Calculated properties

Li$_{2}$CO$_{3}$·H$_{2}$O in C2/c by HSE06+D3 → magnetization M 0.00 μB/atom